We ran DFT-r2SCAN on Sr2NiIrO6 [I4/m] and found that its largest atomic magnetic moment is 1.70 μ_B, its saturation magnetization is 0.00 T and its FM stabilisation energy against the most favourable competing order is -9 meV per magnetic atom.
When Y2Fe2Ni15 [R-3m] is calculated with DFT-r2SCAN, the largest atomic magnetic moment is 2.99 μ_B, the saturation magnetization is 0.66 T, the magnitude of the spin polarisation of the Fermi-level density of states is 68 % and the FM stabilisation energy against the most favourable competing order is 18 meV per magnetic atom.
We ran DFT-r2SCAN on Fe₄Ni₃ [P1̄] and found that its largest atomic magnetic moment is 2.93 μ_B, its saturation magnetization is 1.98 T, its magnitude of the spin polarisation of the Fermi-level density of states is 60 % and its FM stabilisation energy against the most favourable competing order is 52 meV per magnetic atom.
When Fe8Co2Si [C2/m] is calculated with DFT-r2SCAN, the largest atomic magnetic moment is 2.83 μ_B, the saturation magnetization is 2.25 T, the magnitude of the spin polarisation of the Fermi-level density of states is 31 % and the FM stabilisation energy against the most favourable competing order is 57 meV per magnetic atom.
We ran DFT-r2SCAN on ScCoSi [Pnma] and found that its largest atomic magnetic moment is 0.59 μ_B, its saturation magnetization is 0.00 T, its magnitude of the spin polarisation of the Fermi-level density of states is 0.00 % and its FM stabilisation energy against the most favourable competing order is -6 meV per magnetic atom.
When Ba₄BiS₂ [Cmcm] is calculated with DFT-r2SCAN (remark: the magnetic order is undecided), the largest atomic magnetic moment is 0.09 μ_B, the saturation magnetization is 0.04 T and the magnitude of the spin polarisation of the Fermi-level density of states is 49 %.
When Ti₂NbO₆ [P3̄1m] is calculated with r2SCAN+rVV10, the largest atomic magnetic moment is 0.25 μ_B, the saturation magnetization is 0.12 T, the magnitude of the spin polarisation of the Fermi-level density of states is 90 % and the FM stabilisation energy against the most favourable competing order is 10 meV per magnetic atom.
We ran DFT-r2SCAN on Dy5Co2Au [I4/mcm] (remark: 4f moments left out) and found that its largest atomic magnetic moment is 1.02 μ_B, its saturation magnetization is 0.00 T, its magnitude of the spin polarisation of the Fermi-level density of states is 0.00 % and its FM stabilisation energy against the most favourable competing order is -20 meV per magnetic atom.